Calculated properties

crystal; symmetry; case; method; remark; total energy minus that of the Amm2 configuration in which 62% of pairs are unlike [meV per atom]
V6O7F5; Amm2; Amm2 order with 60% unlike pairs; WC; doubtful: it includes the strain energy of another functional's geometry; -0.005